DFT results

compound; space group; functional; R(450 nm) [%]; R(550 nm) [%]; R(633 nm) [%]; R(650 nm) [%]
Ir3Ga2B; No. 25; r2SCAN; 45; 46; 46; 46
SnTa3S6; P63/mcm; r2SCAN; 35; 33; 37; 37